Computed values

[HSE06] baddeleyite-type hafnium oxide, complex of Sc substituting for Hf and an O vacancy, charge 0, spin 1/2, on the O site with 3 Hf at a mean 2.08 Å, about C1 symmetry, nucleus: O with 3 Hf at 2.04 to 2.16 Å, 3.73 Å from the atom with the most spin: isotropic ¹⁷O hyperfine coupling a = -7.91 MHz, axial ¹⁷O hyperfine coupling b (A∥ = a + 2b) = -1.41 MHz, quadrupole coupling eQVzz/h of ¹⁷O = 1.13 MHz, field-gradient asymmetry η = 0.62, net spin on the atom (in its Voronoi cell) = 0.035 electrons, net s spin on the atom (in its PAW sphere) = 0.001 electrons
[r2SCAN on HSE06 geometries] monoclinic zirconia [P21/c], complex of Ca substituting for Zr and H at an interstitial site, charge 0, spin 1/2, about C1 symmetry, nucleus: O with 2 Zr at 2.09 to 2.14 Å, 1 O at 2.30 Å and 1 Ca at 2.50 Å, with the most spin (remark: this charge is never the stable one; in a test radical the isotropic part was over 25% off the all-electron value): isotropic ¹⁷O hyperfine coupling a = -84.3 MHz, axial ¹⁷O hyperfine coupling b (A∥ = a + 2b) = -91.8 MHz